Crystal & Symmetry & Case & Functional & Remark & Result \\
\hline
B$_3$N$_2$As & I-4m2, tetragonal & neutral V$_{\mathrm{B}}$ (next to 4 N), calculated in a cell of 30 atoms & r²SCAN & - & average outward relaxation of the first-neighbor shell around the defect 0.270 Å; maximum host-atom displacement 0.277 Å \\
(100)-oriented Tl$_4$HgS$_2$ surface & P-1, triclinic & 7.8-Å-thick slab & r²SCAN & - & EA 3.31 eV \\
Fe$_3$MnN$_4$ & I-42m, tetragonal & Cr$_{\mathrm{Mn}}$, 1 in every 4 substituted & r2SCAN+rVV10 & doubtful: the cells may be in different spin or electronic states, so their differences needn't come from the stated change & substitutional energy -1.19 eV \\
GeSi$_5$ & P2, monoclinic & neutral V$_{\mathrm{Ge}}$, calculated in a cell of 48 atoms & r²SCAN & - & average outward relaxation of the first-neighbor shell around the defect -0.267 Å; maximum host-atom displacement 0.382 Å \\
Fe4CoAl2 & R-3m & (0001) surface, 5.8 Å film & PBEsol+SOC & - & vacuum work function 4.45 eV \\
NbTi$_5$C$_2$As$_2$ & Amm2, orthorhombic & - & PET-MAD-S 1.6 (machine-learned potential) & - & bulk modulus 153 GPa \\
(11-20)-oriented NiCo$_2$Ru$_3$ surface & P3m1, trigonal & 5.3-Å-thick slab & PBEsol & - & magnetization M 0.72 μB per atom \\
(100)-oriented stannite SnFeCu$_2$S$_4$ surface & - & 13.5-Å-thick slab & PBEsol+DMFT & not the ground state & largest lasting magnetic moment of any d shell in the paramagnetic regime 3.041 μ_B; largest equal-time local magnetic moment of any d shell 3.150 μ_B \\